Q: What does r2SCAN give for oxygen interstitial in low-density a-InGaZnO<sub>4</sub> with a density of 5.53 g cm⁻³ (site forming a peroxide in charge state 0, one O bonded to Ga (1.87 Å) and Zn (1.95 Å), the other to two Zn (1.96 and 2.19 Å)) (remark: a learned potential made the glass; not checked against measurements, and a related check on crystals missed; the RPA puts such levels lower in energy; one site in one model; includes a lasting rearrangement of the glass)?
A: The transition level ε(0/-2) measured down from the CBM is 0.90 eV.

Q: What does r2SCAN+rVV10 give for the reaction O-H* + PH3 → O-PH2* + H2 on amorphous SiO2 with 4.1 OH per nm² (1.45 nm² cell) (remark: one patch of a glass that a learned potential made; the slab has a lower form)?
A: The d_P-O (new bond, product state) is 1.64 Å.

Task: estimate the HSE06 (partly with r2SCAN force constants) + T-matrix and Boltzmann transport result for antimony incorporated on the phosphorus sublattice in zinc blende aluminum phosphide (space group F-43m, #216) (zero net charge) (remark: the same calculation in r2SCAN missed its lab check).
Answer: defect concentration for a 10% reduction in lattice thermal conductivity at 300 K 2.8e+18 per cm³ and defect concentration for a 50% reduction in lattice thermal conductivity at 300 K 6.6e+19 per cm³

Q: What does HSE06 give for a-InGaZnO (In:Ga:Zn = 3:2:1) with one O atom replaced by N (n-type limit (E<sub>F</sub> at the CBM), chemical potentials set by ½N<sub>2</sub> and ½O<sub>2</sub>, original first shell of the O site: Ga at 2.00 Å, In at 2.15, 2.17 and 2.23 Å) (remark: a learned potential made the glass; not checked against measurements, and a related check on crystals missed; one site in one model)?
A: The E<sub>f</sub> (q = +1) is 5.80 eV and the E<sub>f</sub> (q = -1) is 4.25 eV.

Q: What does LAK on r2SCAN geometries give for a Ga atom (bonded to 4 O; 3.58 Å from the defect) at an O vacancy (charge 0; the missing O was bonded to 3 In and 1 Ga; nearest metals In at 1.7 Å, In at 2.0 Å, Ga at 2.2 Å, In at 2.7 Å and Ga at 3.3 Å) in indium gallium oxide (amorphous, 2 In per 1 Ga) (remark: such values missed their lab check; a learned potential made the glass; includes a lasting rearrangement of the glass)?
A: The ⁷¹Ga quadrupolar coupling constant C_Q is 23.0 MHz.

Task: estimate the HSE06 result for Bi on As's site in CuAu-ordered GaAlAs2 (space group P-4m2) (an ordered alloy).
Answer: sole stable charge state 0.00 e

Task: estimate the optB88-vdW//rev-vdW-DF2 result for the CCHCHCHCH ring adsorbed on Al/Co-terminated CoAl(110) (remark: the same calculation in rev-vdW-DF2 missed its lab check).
Answer: E<sub>f</sub> (vs. CH<sub>4</sub>(g), H<sub>2</sub>(g)) 5.60 eV

Task: estimate the optB88-vdW//rev-vdW-DF2 result for the reaction of surface-bound Mo(NH)Cl<sub>4</sub> with one hydrogen adatom that leaves Mo(NH)Cl<sub>3</sub> and HCl adsorbed on the Mo/N-terminated (001) face of beta-phase Mo<sub>2</sub>N (remark: the same calculation in rev-vdW-DF2 missed its lab check; close to its periodic image, so may depend on the cell's size; only an estimate, as no saddle converged).
Answer: transition-state energy relative to the separately adsorbed reactants 3.03 eV

Task: estimate the HSE06 on r2SCAN geometries result for a Zn atom (bonded to 4 O; 3.19 Å from the defect) at an O vacancy holding two H (charge 0; as two H on metals; the missing O was bonded to 2 In and 2 Zn; nearest metals Zn at 1.8 Å, In at 2.2 Å, In at 2.4 Å, Zn at 3.0 Å and Ga at 3.4 Å) in a-In–Ga–Zn–O with cation ratio In:Ga:Zn = 1:1:2 (remark: such values missed their lab check; a learned potential made the glass).
Answer: ⁶⁷Zn C_Q -16.7 MHz

Task: estimate the r2SCAN-D4//ωB97X-D3(BJ) result for the gas-phase ion-pair formation e⁻ + BH(NHMe)2 → B(NHMe)2⁺ + H⁻ + e⁻ (remark: not checked against measurements).
Answer: thermochemical onset at 0 K 9.19 eV

Q: What does ωB97M-V//ωB97X-D3(BJ) give for the gas-phase dissociation GeHMeCl2⁻ → GeMeCl2 + H⁻ (remark: not checked against measurements)?
A: The fragmentation energy at 0 K is 3.42 eV.

Task: estimate the ωB97M-V//ωB97X-D3(BJ) result for the gas-phase dissociative electron attachment e⁻ + Rh(acac)(chd) → Rh(chd) + acac⁻ (acac: acetylacetonato, chd: 1,3-cyclohexadiene) (remark: not checked against measurements).
Answer: thermochemical onset at 0 K 1.70 eV

Q: What does r2SCAN give for monoclinic (P21/c) HfO2 with Yb on 12.5% of the cation sites and compensating vacancies on 3.12% of the O sites (stress-free, one quasi-random Hf28Yb4O62 cell) (remark: not checked against measurements)?
A: The ΔE relative to the polar Pca2_1 phase is -40.2 meV per formula unit.

Task: estimate the PBE0-D3(BJ)//ωB97X-D3(BJ) result for gaseous FeCpH(CO)2 (name: dicarbonyl(cyclopentadienyl)hydridoiron) (remark: not checked against measurements; the double hybrid and the other functionals disagree).
Answer: AEA 0.22 eV

Q: What does PBE0-D3(BJ)//ωB97X-D3(BJ) give for the product complex of the gas-phase protolysis Ir(EtCp)(cod) + HI → Ir(cod)I + EtCpH (singlet; EtCpH: 1-ethylcyclopentadiene, cod: 1,5-cyclooctadiene) (remark: not checked against measurements)?
A: The enthalpy minus the summed enthalpies of the isolated reactants, all at 298 K is -59.4 kJ mol⁻¹.

Q: What does r2SCAN+rVV10//rev-vdW-DF2 give for the surface reaction SiClF<sub>2</sub>* → SiF<sub>2</sub>* + Cl* on the Si-terminated MnP-type RhSi(011) surface (axes b < a < c) (remark: the same calculation in rev-vdW-DF2 missed its lab check; no saddle was found on the path)?
A: The forward barrier on the proposed reaction coordinate, measured from the adsorbed reactant is 0.01 eV.

Task: estimate the scalar-relativistic r2SCAN result for the isolated neutral C–Rb diatomic system (lowest-energy electronic solution found).
Answer: E(next) − E(lowest) for the electron configurations found at R = 0.125 Å 0.77 eV, E(next) − E(lowest) for the electron configurations found at R = 0.15 Å 0.73 eV, E(next) − E(lowest) for the electron configurations found at R = 0.2 Å 0.38 eV, E(next) − E(lowest) for the electron configurations found at R = 0.25 Å 0.41 eV, E(next) − E(lowest) for the electron configurations found at R = 0.3 Å 0.88 eV and E(next) − E(lowest) for the electron configurations found at R = 0.35 Å 0.53 eV

Task: estimate the RPBE on rescaled r2SCAN geometries result for a free-standing 1.12 nm thick (111) film of RuAl (space group Pm-3m) (13 atomic layers, both faces Al-terminated, with 6.5 Cl atoms/nm² adsorbed in an ordered layer on the top face) (remark: this method missed its lab check on elements' work functions).
Answer: mean work function φ (upper and lower surfaces) 4.68 eV

Q: What does scalar-relativistic r2SCAN give for the isolated neutral Tc–Ru diatomic system (lowest electronic state found, head-on collision, vs. center-of-mass energy) (remark: not checked against measurements)?
A: The minimum internuclear distance at a collision energy of 1000 eV is 0.683 Å and the minimum internuclear distance at a collision energy of 3000 eV is 0.4843 Å.

Q: What does HSE06 (partly with r2SCAN force constants) + T-matrix and Boltzmann transport give for lithium incorporated on the aluminum sublattice in AlAs (aluminum arsenide) (q = -2, n<sub>def</sub> = 1 × 10²⁰ cm⁻³, no scattering by free carriers) (remark: the same calculation in r2SCAN missed its lab check on dopants that give free carriers; the defect's scattering is probably a little low; the change in the bonds probably reaches beyond the atoms calculated)?
A: The lattice thermal conductivity κ<sub>L</sub> at 300 K including only the force-constant perturbation of the defect is 37.1 W/(m K).

Q: What does PBE0-D3(BJ) give for the gas-phase reaction SiH3(nBu) → SiH2 + butane?
A: The imaginary frequency of the transition state (absolute value) is 1195 cm-1, the d(Si-H) of the breaking bond in the transition state is 1.501 Å, the d(Si-C) of the breaking bond in the transition state is 2.262 Å and the d<sub>TS</sub>(C-H), forming bond is 1.552 Å.

Task: estimate the optB88-vdW//rev-vdW-DF2 result for the reaction IrCl(CO)3(g) + 3/2 HCHO(g) → Ir(s) + 9/2 CO(g) + H2(g) + HCl(g) (remark: this method missed its lab check, putting depositions too far uphill).
Answer: electronic energy of reaction 2.53 eV, Gibbs reaction energy at 200 °C, all gases at 1 bar each -0.40 eV, Gibbs reaction energy at 300 °C, all gases at 1 bar each -0.93 eV and Gibbs reaction energy at 400 °C, all gases at 1 bar each -1.45 eV

Task: estimate the r2SCAN+rVV10 result for the reaction Si-OH + H2 → Si-H + H2O of one molecule with one Si-OH bond in a-SiO<sub>2</sub> (1 OH per 6 Si, Si<sub>36</sub>O<sub>75</sub>H<sub>6</sub> supercell) (single site chosen for a low-energy product: bond length 1.6 Å, Si under attack bound to 4 O, departing O bound to 1 H and 1 Si with a bond angle of 118°) (remark: not checked against measurements; the glass is a bond-switching model).
Answer: ΔE(free molecule + empty glass → pre-reaction complex) -0.11 eV

Q: What does HSE06 give for a defect pair of a substitutional germanium dopant and a silicon vacancy in Si (silicon) (charge -1, spin 3/2, about C3v symmetry, nucleus: Si with 4 Si at 2.36 to 2.37 Å, 6.54 Å from the atom with the most spin, mean of 3 alike) (remark: the ground state is unsure; the isotropic part lacks core polarization)?
A: The Si-29 contact hyperfine constant is -6.66 MHz and the silicon-29 dipolar hyperfine coupling constant (A∥ − A<sub>iso</sub>)/2 is -1.25 MHz.